Computed values

Y3Al4Sn2 (space group P-62m, no. 189) by r²SCAN → shear modulus of elasticity 42.3 GPa, Young's modulus 107 GPa, negative ratio of transverse to axial strain 0.26, density ρ 5.03 g cm⁻³, B 74.5 GPa, elastic anisotropy index Aᵁ 0.24
CuScTe2 (space group P2/m, no. 10) by r²SCAN+rVV10 → shear modulus of elasticity 27.1 GPa, Young's modulus 69.5 GPa, negative ratio of transverse to axial strain 0.28, density ρ 5.98 g cm⁻³, B 52.4 GPa, elastic anisotropy index Aᵁ 0.44
Ag2CuFeO4 (space group P2/m, no. 10) by r²SCAN+U → shear modulus of elasticity 40.4 GPa, Young's modulus 111 GPa, negative ratio of transverse to axial strain 0.38, density ρ 6.86 g cm⁻³, B 142 GPa, elastic anisotropy index Aᵁ 6.8
C10H12N4OS (space group P-1, no. 2) by r²SCAN+rVV10 → shear modulus of elasticity 7.3 GPa, Young's modulus 18.8 GPa, negative ratio of transverse to axial strain 0.29, density ρ 1.52 g cm⁻³, B 13.0 GPa, elastic anisotropy index Aᵁ 5.5
LaCuSe2 (space group P2_1/c, no. 14) by r²SCAN+rVV10 → shear modulus of elasticity 26.5 GPa, Young's modulus 70.6 GPa, negative ratio of transverse to axial strain 0.33, density ρ 6.37 g cm⁻³, B 66.4 GPa, elastic anisotropy index Aᵁ 0.97; vs experimental value: density = 6.65 g/cm³ (monoclinic, X-ray)
Ca3Pt2Zn4 (space group C2/m, no. 12) by r²SCAN → shear modulus of elasticity 18.3 GPa, Young's modulus 49.1 GPa, negative ratio of transverse to axial strain 0.34, density ρ 6.84 g cm⁻³, B 47.9 GPa, elastic anisotropy index Aᵁ 2.0
YCuSeS (space group P3m1, no. 156) by r²SCAN → shear modulus of elasticity 32.6 GPa, Young's modulus 85.3 GPa, negative ratio of transverse to axial strain 0.31, density ρ 5.01 g cm⁻³, B 74.0 GPa, elastic anisotropy index Aᵁ 0.67
LaSnGe (space group Cmcm, no. 63) by r²SCAN → shear modulus of elasticity 36.5 GPa, Young's modulus 92.0 GPa, negative ratio of transverse to axial strain 0.26, density ρ 6.64 g cm⁻³, B 62.7 GPa, elastic anisotropy index Aᵁ 0.60